crystal & system & theory & remark & solvation part of ΔG_act (continuum model, T = 25 °C) [kJ mol⁻¹] & zero-point energy contribution to the Gibbs free energy of activation at 25 °C [kJ mol⁻¹] & thermal enthalpy contribution to the Gibbs free energy of activation at 25 °C [kJ mol⁻¹] & entropic contribution (−TΔS‡) to the Gibbs free energy of activation at 25 °C [kJ mol⁻¹] \\
\hline
aqueous cleavage of the P-O bond of PO(OH)2-OPO(OH)2 (a cluster model of phosphosilicate glass) by F⁻ & 3 further explicit waters, etchant at 1 mol/L, associative path & ωB97M-V/SMD//B3LYP-D4 & this method missed its lab check & -22.6 & 4.7 & -1.8 & 5.4 \\